Simulation summary

r2SCAN meta-GGA predicts that Ag₁₀Si₄O₁₃ in P-1, no. 2 has a valence-band separation E_v1 − E_v2 of 0.01 eV. r2SCAN meta-GGA predicts that Ba2PbSi2O6(SO4) in Pnma has a valence-band separation E_v1 − E_v2 of 0.00 eV. r2SCAN meta-GGA gives neodymium(III) phosphate (NdPO₄) in P2₁/c, no. 14 a valence-band separation E_v1 − E_v2 of 0.03 eV. r2SCAN+rVV10 gives C₆H₁₅ClN₂O in P2₁, no. 4 a valence-band separation E_v1 − E_v2 of 0.04 eV. r2SCAN meta-GGA gives Ta₂TeO₈ in C2/m, no. 12 a valence-band separation E_v1 − E_v2 of 0.03 eV. r2SCAN+rVV10 predicts that Ba₂GeAs₂ in P2₁/c, no. 14 has a valence-band separation E_v1 − E_v2 of 0.12 eV. r2SCAN+rVV10 predicts that ordered Cs₀.₂₅Rb₀.₇₅H in I4/mmm, no. 139 has a valence-band separation E_v1 − E_v2 of 0.14 eV. r2SCAN+rVV10 gives Rb₂Tc₃Se₆ (rubidium technetium selenide) in C2/c, no. 15 a valence-band separation E_v1 − E_v2 of 0.00 eV. r2SCAN meta-GGA gives the Rb-Mg-Pb-Sn compound Rb₄Mg₂PbSn in Amm2, no. 38 a valence-band separation E_v1 − E_v2 of 0.19 eV. r2SCAN meta-GGA gives LaAg(CO3)2 in C2/c a valence-band separation E_v1 − E_v2 of 0.00 eV. r2SCAN meta-GGA predicts that Y₃AsO₆ in Cmc2₁, no. 36 has a valence-band separation E_v1 − E_v2 of 0.00 eV. r2SCAN+rVV10 predicts that C₁₄H₁₃NO₆ in P-1, no. 2 has a valence-band separation E_v1 − E_v2 of 0.00 eV. r2SCAN+rVV10 predicts that FrRb₂Au₃P₂ (francium rubidium gold phosphide) in R-3m, no. 166 has a valence-band separation E_v1 − E_v2 of 0.24 eV. r2SCAN+rVV10 predicts that Cs₂Zn₂S₃ (cesium zinc sulfide) in C2/m, no. 12 has a valence-band separation E_v1 − E_v2 of 0.47 eV. r2SCAN+rVV10 predicts that C₁₃H₁₁ClO₃S in P-1, no. 2 has a valence-band separation E_v1 − E_v2 of 0.15 eV. r2SCAN+rVV10 predicts that CsKTiSe₃ (cesium potassium titanium selenide) in C2/m, no. 12 has a valence-band separation E_v1 − E_v2 of 0.00 eV. r2SCAN+rVV10 gives CsNaZrCl₆ (cesium sodium zirconium chloride) in P-31c, no. 163 a valence-band separation E_v1 − E_v2 of 0.00 eV. r2SCAN meta-GGA predicts that LiHoO₂ (lithium holmium oxide) in P2₁/c, no. 14 has a valence-band separation E_v1 − E_v2 of 0.00 eV. r2SCAN+rVV10 gives indium sesquitelluride (In₂Te₃) in I4₁md, no. 109 a valence-band separation E_v1 − E_v2 of 0.00 eV. r2SCAN+rVV10 gives Cs₃Y₂BiSe₆ (cesium yttrium bismuth selenide) in C2/m, no. 12 a valence-band separation E_v1 − E_v2 of 0.12 eV. r2SCAN+rVV10 predicts that Ba₂PtSe (barium platinum selenide) in P4/mmm, no. 123 has a valence-band separation E_v1 − E_v2 of 0.28 eV. r2SCAN+rVV10 gives C₁₃H₁₂O₃ in P2₁, no. 4 a valence-band separation E_v1 − E_v2 of 0.00 eV. r2SCAN meta-GGA predicts that La2AgCuO2Te2 in P-4m2 has a valence-band separation E_v1 − E_v2 of 0.00 eV. r2SCAN+rVV10 gives barium disulfide (BaS₂) in I4/mcm, no. 140 a valence-band separation E_v1 − E_v2 of 0.84 eV. r2SCAN+rVV10 gives NaCuI₂Br₆ in P-1, no. 2 a valence-band separation E_v1 − E_v2 of 0.16 eV. r2SCAN+rVV10 predicts that C6H8N2O4 in P21/c has a valence-band separation E_v1 − E_v2 of 0.00 eV. r2SCAN meta-GGA gives CaZn(AsO₄)F in C2/c, no. 15 a valence-band separation E_v1 − E_v2 of 0.03 eV. r2SCAN meta-GGA gives Sb₆O₁₃ in Imm2, no. 44 a valence-band separation E_v1 − E_v2 of 0.02 eV. r2SCAN+rVV10 gives C₁₃H₂₈N₂O₁₃ in P1, no. 1 a valence-band separation E_v1 − E_v2 of 0.14 eV. r2SCAN meta-GGA gives K3Nb3O6(BO3)2 in P31m a valence-band separation E_v1 − E_v2 of 0.00 eV. r2SCAN meta-GGA gives Fr₂Mg₃F₈ (francium magnesium fluoride) in C2/m, no. 12 a valence-band separation E_v1 − E_v2 of 0.04 eV. r2SCAN+rVV10 gives Cs₂SiOS₂ in P-1, no. 2 a valence-band separation E_v1 − E_v2 of 0.00 eV.